tetragonal ordered Sn0.5Ge0.25Si0.25O2 (space group I-4, No. 82) | r²SCAN (remark: doubtful: it includes the strain energy of another functional's geometry) | heat of formation -2.04 eV atom⁻¹
orthorhombic FeNiB2 (space group Amm2, No. 38) | PBE (remark: doubtful: it includes the strain energy of another functional's geometry) | heat of formation -0.28 eV atom⁻¹